Computed values

formula, symmetry, functional, remark, result
C22H12S4, C2/c, r2SCAN+rVV10, -, energy separation ΔE to the next valence band 0.00 eV
Y4Nb2In3C3, C2/c, r2SCAN, -, N(EF) 0.39 per eV per atom
SrNi4Si6, I-42m, r2SCAN, -, interband part of Im ε(ω) at a photon energy of 0.5 eV 43; interband part of Im ε(ω) at a photon energy of 0.75 eV 47; interband part of Im ε(ω) at a photon energy of 1 eV 37; interband part of Im ε(ω) at a photon energy of 1.25 eV 22; interband part of Im ε(ω) at a photon energy of 1.5 eV 17; interband part of Im ε(ω) at a photon energy of 2 eV 18
ordered Sn0.5Ge0.5F3, Fm-3m, r2SCAN, -, mean atoms-in-molecules (AIM) basin volume for Sn 20.4 Å³; mean atoms-in-molecules (AIM) basin volume for Ge 5.5 Å³; mean atoms-in-molecules (AIM) basin volume for F 16.3 Å³
CaSbO2Br, P21/m, r2SCAN, -, Sb NQCC (absolute value) 463 MHz; highest Sb NQR frequency 133 MHz; bromine electric field gradient (Vzz) 5.12 ×10²¹ V/m²; asymmetry parameter η of the Br EFG tensor 0.62; Br NQCC (absolute value) 38.2 MHz; highest Br NQR frequency 20.3 MHz
(NH4)2C6O8N6, C2/m, r2SCAN+rVV10, -, energy separation ΔE to the next valence band 1.13 eV
Mg2RhSi2, C2/m, r2SCAN, -, mean net atomic charge of Mg from Bader analysis 1.61 e; mean net atomic charge of Rh from Bader analysis -1.75 e; mean net atomic charge of Si from Bader analysis -0.73 e
Y2Au3Si2, C2/m, r2SCAN, -, enthalpy of formation -0.7 eV per atom
K2Tb2ZrSe6, C2/m, r2SCAN+rVV10 shifted to the HSE06 gap, 4f levels left out, "calculated excess of the optical onset over the energy gap 0.66 eV; E_onset (direct absorption, α = 10/μm) 2.92 eV; optical absorption coefficient for vertical transitions at a wavelength of 589 nm 0.00 per μm; ideal PCE at 0.5 μm absorber thickness (direct transitions only) 5.4 %"
Gd3Pt2Si4, C2/m, r2SCAN, -, density of states at the Fermi level with spin-orbit coupling 0.42 per eV per atom
ordered MoSe0.5S1.5, P-6m2, r2SCAN+rVV10, -, modulus of rigidity 38.4 GPa; Young's modulus 93.8 GPa; Poisson ratio (ν) 0.22; ρ 5.44 g/cm3; bulk modulus 40.1 GPa; A^U 5.1
BaRhAs2, Fmm2, r2SCAN, -, mean atoms-in-molecules (AIM) basin volume for Ba 27.0 Å³; mean atoms-in-molecules (AIM) basin volume for Rh 18.4 Å³; mean atoms-in-molecules (AIM) basin volume for As 25.9 Å³